Calculated properties

a search for other structures (HSE06, from learned potentials' guesses) predicts that BaZn2O3 (No. 36) has an energy of the lowest competing structure found in a search relative to this crystal of 10 meV/atom.
Boltzmann equation in r2SCAN+U predicts that In2V2O7 (No. 12) (remark: without scattering by spins) has a κ_lat anisotropy ratio (max/min) at 300 K from BTE calculations using r2SCAN with a Hubbard U correction of 1.08, a lattice thermal conductivity along the least conductive direction at 300 K (BTE, r2SCAN+U) of 4.35 W/(m·K), a κ_l,avg (300 K, phonon BTE, r2SCAN+U) of 4.47 W/(m·K) and an average lattice thermal conductivity at 300 K for a grain size of 50 nm (r2SCAN+U) of 2.9 W/(m·K).
r2SCAN gives CdAs2 (I4122) a net spin moment of 0.00 μB/atom.
r2SCANh gives ErCuO2 (R-3m) (remark: 4f levels left out) a calculated VBM–CBM gap of 3.68 eV.
r2SCAN gives the (110) surface of CaRh3C (Pm-3m) a surface energy per unit area of 1.78 J/m^2.
r2SCAN gives Cu3Zr3Te8 (No. 166) a volume of 28.1 A^3/atom.
r2SCAN gives CaPt4Si2 (No. 136) a volume of 16.4 A^3/atom.
r2SCAN predicts that the (110) surface of Y5SiS4 (I4/m) has a surface energy per unit area of 0.95 J/m^2.
r2SCAN predicts that the (001) surface of DyIr2Si2 (P4/nmm) has a surface energy per unit area of 1.86 J/m^2.
r2SCAN+rVV10 gives TeSe (No. 1) a bulk modulus of 23 GPa.
Experimentally, V3Ge (Pm-3n) has a band gap of 0 eV (A15, a metal, no gap). r2SCAN gives A15 V3Ge (Pm-3n) a calculated VBM–CBM gap of 0.00 eV.
r2SCAN predicts that Ta2VC3 (No. 164) has a density ρ of 11.85 g/cm^3, a decomposition energy ΔE_d (compound minus competing phases) of 48 meV/atom, an atomisation energy per atom of 7.85 eV/atom and a N(E_F) of 0.31 per eV per atom.
r2SCAN predicts that CeTiGe (I4/mmm) has a volume of 22.9 A^3/atom.
r2SCAN predicts that CuGa2AsSe2 (No. 119) has a modulus of rigidity of 36 GPa and a modulus of elasticity of 92 GPa.
r2SCAN, for the best-conducting or the mean polarisation gives Nb5Se2 (No. 139) (remark: above a zero of ε1 at 2.36 eV that is too damped to count) an energy of the first plasmon for the polarisation of highest conductivity or averaged over polarisations of 21.81 eV.
r2SCAN predicts that ZrGe (Cmcm) has a volume of 18.8 A^3/atom.